First-principles data

At the HSE06 on r²SCAN geometries level, an O atom (bonded to 1 In and 2 Ga; 3.24 Å from the defect) at an O vacancy (charge +2; the missing O was bonded to 2 Ga and 1 Zn; nearest metals Zn at 1.9 Å, Ga at 2.1 Å, Ga at 2.7 Å, In at 3.6 Å and Ga at 3.8 Å) in amorphous InGaZnO4 (remark: such values missed their lab check; a learned potential made the glass; includes a lasting rearrangement of the glass) shows a ¹⁷O quadrupole coupling constant (C_Q) of 6.57 MHz.